Calculated properties

Within rev-vdW-DF2//r2SCAN+rVV10, a neutral Al atom on Ge's site in H-covered Ge(001)-2×1 (1.28 nm² cell) (remark: r2SCAN+rVV10 missed its lab check) is found to have a segregation energy from the ninth atomic layer to the sixth atomic layer (negative if favourable) of 0.01 eV and a segregation energy from the ninth atomic layer to the top atomic layer, with that site's H gone to the gas as ½ H2 (negative if favourable) of 0.43 eV.

Within HSE06 on r2SCAN geometries, a Ga atom (bonded to 5 O; 3.85 Å from the defect) at an O vacancy holding one H (charge -1; as H on metal; the missing O was bonded to 1 In, 1 Ga and 1 Zn; nearest metals In at 1.8 Å, Zn at 2.1 Å, Ga at 2.3 Å, In at 3.2 Å and In at 3.3 Å) in non-crystalline In–Ga–Zn oxide with [In]:[Ga]:[Zn] = 2:3:1 (remark: such values missed their lab check; a learned potential made the glass; it may ionize in a larger cell; metals trap two of the electrons, and in HSE06 such forms are almost never as stable as charge +1; includes a lasting rearrangement of the glass) is found to have a quadrupole coupling C_Q of ⁷¹Ga of -12.8 MHz.

An ordered monolayer of the thiol C8H18S (R-SH → RS* + H*, R = octyl, H* on a surface anion) on bare MgO(100) (3.79 molecules per nm², 1 per cell) was studied in r2SCAN+rVV10 on rev-vdW-DF2 geometries (remark: this kind of calculation missed its lab check; such changes were mostly too negative; protons moved, so the layer isn't quite the equation's product), where its change in work function on coating (the step in the vacuum level, with no band bending) equals -1.01 eV.

Within rev-vdW-DF2, a 3-atom Bi cluster on a free monolayer of MoS2, with one top S in 16 missing (unreacted with the surface) (remark: the same calculation in r2SCAN+rVV10 missed its lab check; the flat form isn't level) is found to have an energy of the heaped or upright form less the flat-lying form of -0.24 eV.

Randomly placed Al vacancies in Zr4Al3 [P6/mmm] (6.2 per 100 lattice sites, or 14% of the Al sites) was studied in DFT (PBEsol), where its root-mean-square displacement of the atoms from their lattice sites equals 0.05 Å and its largest principal strain against the perfect crystal at equal volume (in any cell, uncertain by up to 2 points) equals 0.5 %.

The etch step (*O)3Si(NH2) + HF(g) + H2O(g) → (*O)3SiF + H2O(g) + NH3(g) (HF replacing NH2, with H2O as the proton's relay) on α-cristobalite SiO2 (101) slab, NH2 coverage 4.9 nm⁻² (simulation cell of 1.63 nm²) was studied in transition-state theory on HSE06-D3(BJ)//r2SCAN+rVV10 (remark: r2SCAN+rVV10 missed its lab check on barriers; the surface is metastable, as it has a lower form), where its log10 of the rate constant of crossing the barrier in s⁻¹ (from the adsorbed state, 25 °C) equals -2.4, its log10 of the rate constant of crossing the barrier in s⁻¹ (from the adsorbed state, 250 °C) equals 3.7 and its log10 of the rate constant of crossing the barrier in s⁻¹ (from the adsorbed state, 600 °C) equals 6.9.

The band of the antisymmetric C-H stretch of CH3 bonded to C (2 modes per cell) at the reacting site after the step O-H* + Ru(EtCp)2 → O-Ru(EtCp)* + EtCpH on (0001)-oriented α-Al2O3 with a hydroxylated surface (15.3 bridging OH sites/nm²) (in-plane cell area of 1.4 nm²) was studied in r2SCAN+rVV10 (remark: the product may have lower forms), where its mean length of the stretching bonds equals 1.094 Å and its Cartesian force constant between the bond's two atoms (along the bond) equals 29.6 eV/Å².

Within RPBE on r2SCAN geometries, O interstitial at the (111) coherent twin boundary in platinum [Fm-3m] (remark: not checked against measurements) is found to have a segregation energy (on the lowest site in the fault, negative if bound) of -0.209 eV.

the aqueous cleavage of the Ge-Ge bond of Ge(OGeH3)(GeH3)2-GeH3 (a cluster model of germanium under its native oxide) by water (3 further explicit waters, in pure water, an alternative to the lowest path found, direct path with no adduct) was studied in r2SCAN-D4/SMD//B3LYP-D4 (remark: this method missed its lab check; ωB97M-V's barriers for Ge and SiGe are far above those from measured etch rates), where its Gibbs energy barrier at 25 °C (largest rise from the reactants or any minimum reached first) equals 142.3 kJ/mol.

The oxygen–hafnium complex (O_N–Hf_Al) in aluminum nitride (charge +1, spin 1/2, about C1 symmetry, nucleus: N with 3 Al at 1.87 to 1.90 Å and 1 Hf at 2.10 Å, 2.1 Å from the atom with the most spin) was studied in hybrid DFT (HSE06), where its principal ¹⁴N hyperfine value (smallest in size) equals 11.6 MHz, its principal ¹⁴N hyperfine value (middle in size) equals 11.7 MHz, its principal ¹⁴N hyperfine value (largest in size) equals 17.1 MHz and its core-polarization part of the isotropic ¹⁴N hyperfine coupling equals -1.32 MHz.

A substrate-free layer, 0.65 nm thick, parallel to the (0001) plane of osmium [P6_3/mmc] (3 atomic planes, ordered array of 7.7 O adatoms per nm² on the upper surface, at 300 K, current flow in the [11-20] direction) was studied in PBEsol + non-self-consistent spin-orbit coupling on rescaled r2SCAN geometries (remark: not checked against measurements), where its ballistic conductance per width equals 7.41 G₀/nm, its ballistic conductance per cross-sectional area equals 0.889 ×10¹⁵ S/m², its ratio to the bulk's ballistic conductance per area equals 0.788, its ratio to the bulk's conductivity (at the same constant relaxation time) equals 0.450 and its ratio to the clean film's ballistic conductance (along the same crystal direction) equals 0.611.

gaseous VHEt3⁻ (triplet, anion of: triethylhydridovanadium) was studied in ωB97X-D3(BJ), where its V-H distance (center to ligand) equals 1.760 Å, its V-C distance (center to ligand) equals 2.104 Å, its smallest C-V-C angle equals 108 degrees, its largest C-V-C angle equals 109 degrees, its smallest C-V-H angle equals 110 degrees and its largest C-V-H angle equals 111 degrees.